DFT results

Task: estimate the ωB97X-D3(BJ) result for gaseous SnCl4(NCMe) (name: (acetonitrile)tetrachlorotin).
Answer: largest angle subtended at Sn by Cl and N 180 deg